formula; symmetry; case; functional; remark; result
(110) surface of silicon with every outermost atom terminated by a single hydrogen atom; -; etch step (*Si)(*SiH)2Si• + XeF2(g) → (*Si)(*SiH)2SiF + XeF(g) (the dangling bond taking F from XeF2), lateral cell size: 1.25 nm²; r2SCAN+rVV10; not checked against measurements; pre-reaction adsorption energy (negative = favorable) -0.30 eV
amorphous In-Ga oxide (In:Ga = 1:5); -; "Ga atom (bonded to 4 O; 3.78 Å from the defect) at an O vacancy holding one H (charge -1; as H on metal; the missing O was bonded to 1 In and 2 Ga; nearest metals Ga at 1.6 Å, In at 1.7 Å, Ga at 2.2 Å, Ga at 3.3 Å and In at 3.4 Å)"; r²SCAN; "such values missed their lab check; a learned potential made the glass; metals trap two of the electrons, and in HSE06 such forms are almost never as stable as charge +1; includes a lasting rearrangement of the glass"; "⁷¹Ga NMR quadrupolar coupling parameter C_Q -19.8 MHz; quadrupolar asymmetry parameter ηQ 0.71"
polar orthorhombic HfO₂; Pca2₁, No. 29; Ti atom occupying a Hf lattice site complexed with a Zr atom occupying a Hf lattice site, charge -2, spin 1, about C1 symmetry, nucleus: O with 1 Zr at 2.03 Å, 1 Hf at 2.04 Å and 1 Ti at 2.15 Å, 2.15 Å from the atom with the most spin; r2SCAN on HSE06 geometries; "the electron may be partly the host's own; in a test radical the isotropic part was over 25% off the all-electron value"; "a_iso(¹⁷O) 2.16 MHz; axial component of the ¹⁷O hyperfine tensor, (A∥ − A_iso)/2 -0.34 MHz"
α-cristobalite SiO2(101) with 4.9 single silanols per nm²; -; "band of the O-H stretch of weakly hydrogen-bonded OH bonded to Si (the higher in wavenumber of 2 such; 2 modes per cell) at the reacting site before the step O-H* + GaMe3 → O-GaMe2* + CH4, 1.6 nm² cell"; PBEsol; "not checked against measurements; rough, from few k-points"; absolute IR intensity A per cell (E ∥ surface, both directions summed) 790 km/mol
otherwise H-covered diamond(001)-2×1; -; reaction CH3* + H* → CH4(g) (recombinative desorption) at the two atoms of one dimer (C-CH3 and C-H), 1.01 nm² cell; r2SCAN+rVV10; not checked against measurements; "reaction energy with products at infinite separation 3.01 eV; reaction energy, final state = products on the surface before desorption 2.87 eV; ΔE_des of the gaseous product 0.14 eV"
SiHI2 adsorbed on Ru/Si-terminated CsCl-type RuSi(110) precovered with 12.3 F per nm²; -; 0.97 nm² cell; rev-vdW-DF2; "the surface itself rearranges; the layer rearranges into a lower form than its reference; the layer has a lower arrangement that the search missed; may include a further rebuilding of the surface"; "net QTAIM charge on the adsorbate 0.42 e; adsorption-induced work function change -1.00 eV; highest unscaled harmonic adsorbate frequency ω_max 1530 cm⁻¹"
amorphous HfO₂ film on amorphous SiO₂; -; "Si atom (bonded to 3 O at 1.67 to 1.70 Å and 1 Hf at 2.79 Å; 2.8 Å from the defect's centre; 0.9 Å into the amorphous SiO2 from the interface) at an O vacancy with added H (charge -1; 1.6 Å into the amorphous HfO2 from the interface) in a stack"; PBEsol ΔSCF on HSE06 geometries; "atoms' shifts narrowly missed their lab check; one small model of the interface; includes a wider rearrangement of the stack; atoms move off their sites; the frozen core made Si's shifts 12% too large in test molecules"; "Si 2p core-level shift with respect to the mean binding energy in the interior of a-SiO₂ without the defect -1.91 eV; initial-state term of the Si 2p XPS chemical shift, measured from the mean peak position within the amorphous SiO₂ layer of the model without the defect -1.15 eV; ΔBE(Si 2p), final-state component, w.r.t. avg. BE inside defect-free a-SiO₂ -0.76 eV"
Ge at the Σ3 (112)[1-10] symmetric tilt grain boundary in fcc Ir; -; substituting for Ir 1.4 Å from the boundary plane, one solute atom per 0.72 nm²; r²SCAN; this method missed its lab check; E_seg vs. substitutional solute in bulk Ir (E_seg < 0: segregation favored) -0.47 eV
wurtzite GaN; P63mc; Ca on Ga's site next to P on N's site, net spin 0 μB at charge +1 and 1 μB at charge 0, in a metastable form at charge 0; HSE06; "a lower electronic state was found; the carrier changes its orbital on the way; one vibration describes it poorly; such barriers missed their lab check, and real ones can be far lower"; "Marcus barrier for electron capture in charge state +1 0.00 eV; classical barrier for hole capture at charge state 0 (configuration-coordinate diagram) 0.21 eV; Marcus-theory energy barrier to hole capture, initial charge 0 0.06 eV"
bond-breaking step CH₃OH* → CH₂OH* + hydrogen adatom on molybdenum (110) with a preadsorbed N(CH₃)₂ density of 4.5 nm⁻²; -; periodic surface cell of 1.12 square nanometres; optB88-vdW//rev-vdW-DF2; "the same calculation in rev-vdW-DF2 missed its lab check on clean surfaces' barriers; the layer rearranges into a higher form than its reference, and a lower one may exist"; "reaction barrier measured from the adsorbed reactant 0.73 eV; Ea of the reverse step, with the products adsorbed apart as the reference 1.08 eV; ETS − E(gas-phase reactant) 0.35 eV"
diffusion of the pair of substitutional Al and a vacancy on Ta sites along the (10-13) twin boundary in WC-type TaN; -; -; RPBE; "not checked against measurements; not relaxed in its magnetic state"; segregation energy relative to the same defect in bulk TaN (negative = favourable) -2.46 eV
borosilicate glass with four B to 15 Si (modelled as Si30B8O72); -; one CO2 molecule, at one cell's lowest site, centred 2.67 Å from the nearest atom of the undisturbed glass, closest contact O to B 2.75 Å; r2SCAN on r2SCAN+rVV10 geometries; "not checked against measurements; the glass is a bond-switching model; a lower site may be missing"; dissolution energy (referenced to the free gas, negative if favorable) -0.15 eV
a-InZnO (In:Zn = 1:5); -; "O atom (bonded to 4 Zn; 3.36 Å from the defect) at an O vacancy (charge +2; the missing O was bonded to 2 In and 2 Zn; nearest metals Zn at 2.0 Å, In at 2.4 Å, Zn at 2.6 Å, In at 2.9 Å and Zn at 3.3 Å)"; HSE06 on r2SCAN geometries; "such values missed their lab check; a learned potential made the glass"; ¹⁷O quadrupole coupling constant (C_Q) 1.92 MHz
bare Ru(0001); -; intact adsorbed PCl3, coverage 0.99 per nm²; r2SCAN on r2SCAN+rVV10 geometries; at best metastable, as a reacted form is lower; Φ (with adsorbate) 4.76 eV
simulation model 2 of a non-crystalline SiO₂ layer over non-crystalline InGaZnO₄; -; "Si atom (bonded to 3 O at 1.59 to 1.60 Å and 1 F at 1.61 Å; bonded to the added F; 3.4 Å into the amorphous SiO2 from the interface) at an O vacancy with added 2 F (charge 0; 1.8 Å into the amorphous SiO2 from the interface) in a stack"; HSE06 ΔSCF; "atoms' shifts narrowly missed their lab check; one small model of the interface; the frozen core made Si's shifts 12% too large in test molecules"; Si 2p core-level shift with respect to the mean binding energy in the interior of a-SiO₂ without the defect 0.01 eV
NH₂/NH-terminated β-Si₃N₄(0001) (6.0 NH₂ nm⁻², 6.0 NH nm⁻²); -; "band of the antisymmetric Si-C stretch of CH3 bonded to Si (mixed with the rock of CH3 bonded to Si; the lower in wavenumber of 2 such; one mode per cell) at the reacting site after the step N-H* + SiMe2(NMe2)2 → N-SiMe2(NMe2)* + HNMe2, slab model with a cell area of 1.5 nm²"; rev-vdW-DF2; the product may have lower forms; bond length averaged over the stretching bonds 1.883 Å